Si(001)-(2×1):H surface, apart from the reacting sites, reaction SiH2Cl* + H* → SiH2* + HCl(g) (elimination from an adsorbed fragment; the group's Cl leaves with the other site's H, and its Si atom bonds to that site) at neighbouring atoms of two dimers in one row (Ge-SiH2Cl and Ge-H), periodic surface cell, 2.36 nm² / transition-state theory on HSE06-D3(BJ)//r2SCAN+rVV10 (remark: not checked against measurements) / log10 of the rate coefficient in s⁻¹ for crossing the barrier from the path's starting point at 400 °C: -6.7 / log10 of the rate coefficient in s⁻¹ for crossing the barrier from the path's starting point at 600 °C: -2.1 / log10 of the rate coefficient in s⁻¹ for crossing the barrier from the path's starting point at 800 °C: 0.8 / log10 of the rate coefficient in s⁻¹ for crossing the barrier from the path's starting point at 1000 °C: 2.7
α-cristobalite SiO₂(101) with 4.9 Q3 silanols per nm², etch step (*O)2Si(OH)2 + H2O(g) + H2O(g) → (*O)Si(OH)3 + *OH + H2O(g) (H2O breaking the Si-O back bond, with a second H2O as the proton's relay; once the site has reacted with 1 H2O), 1.63 nm^2 surface supercell / transition-state theory on HSE06-D3(BJ)//r2SCAN+rVV10 (remark: r2SCAN+rVV10 missed its lab check on barriers; a higher saddle may lie on the way) / lg(k/s⁻¹) at 25 °C, reactant already adsorbed: -10.1 / lg(k/s⁻¹) at 250 °C, reactant already adsorbed: -0.7 / lg(k/s⁻¹) at 600 °C, reactant already adsorbed: 4.2
stepped Si(001)-2x1:H surface, SB steps, no rebonding at the edge, reaction Si3H8(g) + H* → SiH3* + Si2H6(g) (exchange with a surface group; the molecule's Si atom gives one of its own H atoms to the leaving group, and takes the surface's) at a surface Si atom at a step's edge, periodic surface cell, 4.73 nm² / transition-state theory on ωB97M-V//r2SCAN+rVV10 with a CCSD(T) cluster correction (remark: not checked against measurements) / common logarithm of the rate constant in s⁻¹ for the adsorbed reactant to cross the barrier at 800 °C: 4.2 / common logarithm of the rate constant in s⁻¹ for the adsorbed reactant to cross the barrier at 1000 °C: 5.5
Ge(001)-(2×1):Cl surface, apart from the reacting sites, reaction BH3(g) → BH2* + H* (dissociative adsorption) at the two atoms of one dimer (bare Ge and bare Ge), periodic surface cell, 2.56 nm² / transition-state theory on RPBE//r2SCAN+rVV10 (remark: r2SCAN+rVV10 missed its lab check on barriers) / common logarithm of the rate constant in s⁻¹ for the adsorbed reactant to cross the barrier at 300 °C: 11.5 / common logarithm of the rate constant in s⁻¹ for the adsorbed reactant to cross the barrier at 400 °C: 11.8 / common logarithm of the rate constant in s⁻¹ for the adsorbed reactant to cross the barrier at 500 °C: 11.9
otherwise clean Si(001)-(2×1) with one subsurface Sn atom directly below the reaction site, reaction H* + H* → H2(g) (recombinative desorption) at neighbouring atoms of two dimers in one row (Si-H and Si-H), periodic surface cell, 2.36 nm² / transition-state theory on r2SCAN+rVV10 (remark: this method missed its lab check on barriers) / log10 of k in 1/s for the activated step at a temperature of 400 °C: -1.3 / log10 of k in 1/s for the activated step at a temperature of 600 °C: 2.1 / log10 of k in 1/s for the activated step at a temperature of 800 °C: 4.2 / log10 of k in 1/s for the activated step at a temperature of 1000 °C: 5.7
clean AlN(10-10), reaction Be (adatom) + Al (top layer) → Be (top layer) + Al (adatom) (an adatom's exchange into the top layer), 1.23 nm² cell / transition-state theory on rev-vdW-DF2//r2SCAN+rVV10 (remark: not checked against measurements) / log10 of k in 1/s for the activated step at a temperature of 1100 °C: 9.3 / log10 of k in 1/s for the activated step at a temperature of 1350 °C: 9.9 / log10 of k in 1/s for the activated step at a temperature of 1600 °C: 10.4
bare GaN(10-10), etch step *NH2 + *NH → *N + NH3(g) (NH3 forming from NH2 and a neighbouring NH; once the site has reacted with 3 HF), 0.99 nm² cell / transition-state theory on HSE06-D3(BJ)//r2SCAN+rVV10 (remark: not checked against measurements; the initial surface may have a lower form; the products lie above the transition state) / log (base 10) of the elementary rate constant for barrier crossing, in 1/s, at a temperature of 25 °C: -39.2 / log (base 10) of the elementary rate constant for barrier crossing, in 1/s, at a temperature of 250 °C: -16.4 / log (base 10) of the elementary rate constant for barrier crossing, in 1/s, at a temperature of 600 °C: -4.2
β-Si₃N₄(0001) with 6.0 × 10¹⁴ NH₂/cm² and 6.0 × 10¹⁴ NH/cm², etch step (*N)2(*NH)Zr(NH2) + HCl(g) → (*N)2(*NH)ZrCl + NH3(g) (HCl replacing NH2; Zr in place of the reacting Si atom; the site also has a dative bond to *NH), supercell cross-section 1.50 nm² / transition-state theory on rev-vdW-DF2//r2SCAN+rVV10 (remark: r2SCAN+rVV10 missed its lab check on barriers; a barrierless path may exist; a higher saddle may lie on the way; the products lie above the transition state; the saddle covers only a later part of the step; the saddle may be that of another motion) / log₁₀[k(25 °C)/s⁻¹] for crossing the barrier from the path's starting point: 7.7 / log₁₀[k(250 °C)/s⁻¹] for crossing the barrier from the path's starting point: 9.9 / log₁₀[k(600 °C)/s⁻¹] for crossing the barrier from the path's starting point: 11.1
otherwise H-terminated 4H-SiC(112̄0), reaction BH2* → BH* + H* (decomposition of an adsorbed fragment; the group's H moves to a surface C atom that is bonded to its site) at two bonded surface atoms (Si-BH2 and bare C), periodic surface cell, 1.07 nm² / transition-state theory on ωB97M-V//r2SCAN+rVV10 (remark: r2SCAN+rVV10 missed its lab check on barriers; other bonds change too; the surface rearranged as it relaxed) / log10 of the rate coefficient in s⁻¹ for crossing the barrier from the path's starting point at 1100 °C: 5.8 / log10 of the rate coefficient in s⁻¹ for crossing the barrier from the path's starting point at 1350 °C: 6.9 / log10 of the rate coefficient in s⁻¹ for crossing the barrier from the path's starting point at 1600 °C: 7.8
fluorinated α-phase Al₂O₃(0001) with 10.2 F per square nanometre, ligand transfer F* + AlCl(CH3)2 → Cl* + AlF(CH3)2, which hands Cl to a top Al atom (originally bonded to 2 O and 2 F), 1.37 nm^2 surface supercell / transition-state theory on r2SCAN+rVV10 (remark: this method missed its lab check on barriers; a higher saddle may lie on the way; a lower path may exist; the products lie above the transition state; the starting site has a lower form) / lg(k/s⁻¹) at 150 °C, reactant already adsorbed: 10.8 / lg(k/s⁻¹) at 250 °C, reactant already adsorbed: 11.1 / lg(k/s⁻¹) at 350 °C, reactant already adsorbed: 11.3
bare β-Ga2O3(010), ligand transfer O* + COCl2 → O-COCl* + Cl*, which hands Cl to a top Ga atom (originally bonded to 3 O), 1.37 nm² cell / transition-state theory on ωB97M-V//r2SCAN+rVV10 (remark: not checked against measurements; the surface is metastable, as it has a lower form) / lg(k/s⁻¹) at 150 °C, reactant already adsorbed: 7.7 / lg(k/s⁻¹) at 250 °C, reactant already adsorbed: 8.5 / lg(k/s⁻¹) at 350 °C, reactant already adsorbed: 9.1
amorphous InGaZnO₄ with an areal OH density of 6.9 groups/nm², reaction O-H* + O-SiH3* → (O)2SiH2* + H2 (later ligand exchange; following O-H* + SiH3(NiPr2) → O-SiH3* + HNiPr2; the grafted Si is bonded to one O of the surface), periodic surface cell, 1.16 nm² / transition-state theory on rev-vdW-DF2//r2SCAN+rVV10 (remark: r2SCAN+rVV10 missed its lab check on barriers; a higher saddle may lie on the way; may be largely strain; one patch of a glass that a learned potential made) / log10 of k in 1/s for the activated step at a temperature of 100 °C: -3.4 / log10 of k in 1/s for the activated step at a temperature of 200 °C: -0.3 / log10 of k in 1/s for the activated step at a temperature of 300 °C: 1.7 / log10 of k in 1/s for the activated step at a temperature of 400 °C: 3.1